At the r2SCAN+rVV10 level, the reaction Si(nPr)(OMe)3 → Si(nPr)(OMe)2* + OMe* (Si(nPr)(OMe)3 = trimethoxy(propyl)silane) on wurtzite CoO(0001) with 5.7 bridging OH per nm² (a model of native cobalt oxide) (1.40 nm² cell) (remark: this method missed its lab check on barriers; a higher saddle may lie on the way; a lower path may exist) shows an apparent activation energy relative to the separated reactants of -0.86 eV.
According to rev-vdW-DF2//r2SCAN+rVV10, the reaction [C6H5O3P]H* + HfCl4 → [C6H5O3P]HfCl3* + HCl at a full inhibitor layer of phenylphosphonic acid (bound by PhPO3H2 + OH* → PC6H5O3* + H* + H2O; 3.3 per nm²), less one molecule per cell, on a-HfO₂ slab with 6.7 surface OH per nm² (1.19 nm² cell) (remark: not checked against measurements; one patch of a glass that a learned potential made) has an apparent activation energy relative to the separated reactants of -0.60 eV, a ΔE‡ (from the adsorbed state) of 0.70 eV, a ΔE_rxn (separated reactants → adsorbed products) of -0.83 eV and an overall energy change of reaction from isolated reactants to isolated products of -0.56 eV.
At the optB88-vdW//r2SCAN+rVV10 level, the reaction Ru(acac)3 → Ru(acac)2* + acac* (Ru(acac)3 = tris(acetylacetonato)ruthenium) at a full inhibitor layer of acetic acid (bound by AcOH → C2H3O2* + ½ H2; 7.6 per nm²), less one molecule per cell, on bare ruthenium(0001) (1.57 nm² cell) (remark: not checked against measurements; a surface atom is drawn up, over an unknown barrier; from a constrained structure, not a true saddle) shows an apparent activation energy relative to the separated reactants of 4.87 eV, a ΔE‡ (from the adsorbed state) of 6.25 eV and an inhibitor-induced shift in transition-state energy (inhibited minus uninhibited surface, each at its best site) of 7.78 eV.
According to optB88-vdW//r2SCAN+rVV10, the reaction Hf(OtBu)4 → Hf(OtBu)3* + OtBu* (Hf(OtBu)4 = tetrakis(tert-butoxo)hafnium) at a full inhibitor layer of butanethiol (bound by BuSH → C4H9S* + ½ H2; 6.1 per nm²) on bare tungsten(110) (1.48 nm² cell) (remark: not checked against measurements; a surface atom is drawn up, over an unknown barrier; from a constrained structure, not a true saddle) has an apparent activation energy relative to the separated reactants of 9.22 eV, a ΔE‡ (from the adsorbed state) of 10.14 eV and an inhibitor-induced shift in transition-state energy (inhibited minus uninhibited surface, each at its best site) of 11.64 eV.
At the optB88-vdW//r2SCAN+rVV10 level, the reaction O-H* + HfCl4 → O-HfCl3* + HCl at a full inhibitor layer of (dimethylamino)trimethylsilane (bound by SiMe3(NMe2) + H* → SiC3H9* + C2H7N; 2.3 per nm²) on hydroxylated rutile-type SnO₂(110) with 4.7 μ1-OH and 4.7 μ2-OH per nm² (1.29 nm² cell) (remark: not checked against measurements; from a constrained structure, not a true saddle; sensitive to the slab's thickness) shows an apparent activation energy relative to the separated reactants of 1.49 eV, a ΔE‡ (from the adsorbed state) of 1.88 eV and an inhibitor-induced shift in transition-state energy (inhibited minus uninhibited surface, each at its best site) of 2.37 eV.
At the HSE06-D3(BJ)//r2SCAN+rVV10 level, the reaction butanal → butanal* (bound by its C and its O, with one of the surface's OH pulled off it and onto the C in the product's settled form) on amorphous Al2O3 with 7.2 OH per nm² (1.11 nm² cell) (remark: r2SCAN+rVV10 missed its lab check on barriers; one patch of a glass that a learned potential made; the slab has a lower form) shows an apparent activation energy relative to the separated reactants of 0.29 eV.
According to rev-vdW-DF2//r2SCAN+rVV10, the reaction Ru(tmm)(CO)3 → Ru(tmm)(CO)2* + CO* (Ru(tmm)(CO)3 = tricarbonyl(trimethylenemethane)ruthenium) at a full inhibitor layer of butylphosphonic acid (bound by BuPO3H2 → PC4H10O3* + ½ H2; 5.4 per nm²), less one molecule per cell, on bare Co(0001) (1.47 nm² cell) (remark: not checked against measurements; the inhibitors move aside, over an unknown barrier; the top may be a constrained point on the way into the layer) has an apparent activation energy relative to the separated reactants of 4.19 eV and an inhibitor-induced shift in transition-state energy (inhibited minus uninhibited surface, each at its best site) of 6.59 eV.
According to r2SCAN+rVV10, the reaction Cl* + Hf(NEtMe)4 → NEtMe* + HfCl(NEtMe)3 (Hf(NEtMe)4 = tetrakis(ethylmethylamido)hafnium) on Si(100)-(2×1):Cl with one Cl per dimer atom (1.18 nm² cell) (remark: this method missed its lab check on barriers; a lower path may exist) has an apparent activation energy relative to the separated reactants of 0.59 eV.
At the optB88-vdW//r2SCAN+rVV10 level, the reaction Si2Cl6 → SiCl3* + SiCl3* at a full inhibitor layer of butanethiol (bound by BuSH → C4H9S* + ½ H2; 5.6 per nm²), less one molecule per cell, on bare TiN(100) (1.78 nm² cell) (remark: not checked against measurements; from a constrained structure, not a true saddle; the reference layer relaxed to a lower form) shows an apparent activation energy relative to the separated reactants of 2.83 eV, a ΔE‡ (from the adsorbed state) of 3.46 eV and an inhibitor-induced shift in transition-state energy (inhibited minus uninhibited surface, each at its best site) of 5.39 eV.
According to optB88-vdW//r2SCAN+rVV10, the reaction O-H* + HfCl4 → O-HfCl3* + HCl at a full inhibitor layer of (dimethylamino)dimethyl(octyl)silane (bound by SiMe2(nOct)(NMe2) + H* → SiC10H23* + C2H7N; 2.8 per nm²), less one molecule per cell, on a-SiO₂ slab with 4.1 surface OH per nm² (1.45 nm² cell) (remark: not checked against measurements; an unconfirmed saddle; one patch of a glass that a learned potential made; the reference layer relaxed to a lower form; the slab has a lower form) has an apparent activation energy relative to the separated reactants of -0.16 eV, a ΔE‡ (from the adsorbed state) of 0.79 eV and an inhibitor-induced shift in transition-state energy (inhibited minus uninhibited surface, each at its best site) of 0.53 eV.
At the optB88-vdW//r2SCAN+rVV10 level, the reaction C4H10O3P* + H2O → BuPO3H2 + OH* at a full inhibitor layer of butylphosphonic acid (bound by BuPO3H2 → PC4H10O3* + H*; 3.8 per nm²) on bare (001) face of TiSi₂ in the C54 structure (Strukturbericht notation) (1.57 nm² cell) (remark: r2SCAN+rVV10 missed its lab check on layers' densities and losses; the saddle may be that of another motion; the slab has a lower form) shows an apparent activation energy relative to the separated reactants of 0.08 eV.
According to r2SCAN+rVV10, the reaction MoO2Cl2 → MoOCl2* + O* on Mo(110), with half a layer of O in threefold hollows (2×1) (1.12 nm² cell) (remark: this method missed its lab check on barriers; a higher saddle may lie on the way) has an apparent activation energy relative to the separated reactants of -2.19 eV.